We ran r²SCAN+rVV10 on Cu$_3$(SeO$_3$)$_2$Cl$_2$ (C2/m) and found that its magnetization M is 0.00 μ_B/atom.

When Pt$_2$In$_3$ (P$\bar{3}$m1) is calculated with r²SCAN, the bulk modulus B$_0$ is 128 GPa.

When LiCa2Mg (Fm-3m) is calculated with r²SCAN, the crystallographic density D$_x$ is 1.45 g cm⁻³, the decomposition energy ΔE$_d$ (compound minus competing phases) is 23 meV/atom, the energy of cohesion is 1.90 eV/atom and the DOS at E$_F$ is 1.06 per eV per atom.

We ran r²SCAN+rVV10 on Br6Cs2LiTh (R-3m, no. 166) and found that its magnetization M is 0.00 μ_B/atom.

When stannite-type CoCu2SiS4 is calculated with GGA-PBE, the largest local moment is 2.01 μB, the saturation magnetisation μ_0M_s is 0.00 T, the modulus of the electron spin polarization P(E$_F$) is 0.0 % and the energy gain of the FM state over the most stable alternative spin configuration is -48 meV per magnetic atom.

We ran HSE06 on SrCd$_2$I$_6$ (P$\bar{3}$m1) and found that its computed minimum vertical gap between the valence and conduction bands is 3.52 eV.

When Na$_2$LiBO$_3$ (P2$_1$/m) is calculated with r²SCAN, the average volume per atom is 13.6 Å³ per atom.

When Cs$_5$GdS$_4$ (P2$_1$2$_1$2) is calculated with GGA-PBE, the crystallographic density D$_x$ is 3.46 g cm⁻³, the decomposition energy ΔE$_d$ (compound minus competing phases) is 31 meV/atom and the energy of cohesion is 3.27 eV/atom.

We ran r²SCAN on Li$_2$EuGeS$_4$ (I$\bar{4}$2m) and found that its largest local moment is 6.87 μB, its saturation magnetisation μ_0M_s is 0.00 T and its energy gain of the FM state over the most stable alternative spin configuration is 0.0 meV per magnetic atom.

We ran r²SCAN on Ba$_2$MgSb$_2$ (Pmmn) and found that its formation energy per atom is -1.13 eV/atom.

When K$_2$AgRhF$_6$ (R3) is calculated with r²SCAN, the formation energy per atom is -2.21 eV/atom.

When Li$_2$LuTl (Fm$\bar{3}$m) is calculated with r²SCAN, the formation energy per atom is -0.23 eV/atom.

We ran r²SCAN on LaNi$_2$ZnSi (I4mm) and found that its magnetization M is 0.00 μ_B/atom.

We ran GGA-PBE on K$_2$NaBi (P6$_3$/mmc) and found that its crystallographic density D$_x$ is 3.15 g cm⁻³, its decomposition energy ΔE$_d$ (compound minus competing phases) is -14 meV/atom, its energy of cohesion is 1.74 eV/atom and its DOS at E$_F$ is 0.012 per eV per atom.

We ran HSE06 on NaLiTa2O6 (P-31m) and found that its computed minimum vertical gap between the valence and conduction bands is 5.86 eV.

When CoVO$_3$F (P2$_1$/m) is calculated with r²SCAN+U, the donor d-state share of the VB top or acceptor d-state share of the CB bottom (whichever is smaller) is 74 %.